DFT results

At the HSE06 on r²SCAN geometries level, an O atom (bonded to 2 In and 1 Zn; 2.98 Å from the defect) at interstitial H (charge +1; as a hydroxyl; nearest metals Zn at 2.4 Å, Zn at 2.4 Å, In at 2.7 Å, In at 2.7 Å and In at 2.7 Å) in amorphous InGaZnO4 of low density (5.24 g/cm³) (remark: such values missed their lab check; a learned potential made the glass) shows a ¹⁷O quadrupole coupling constant (C_Q) of 5.36 MHz.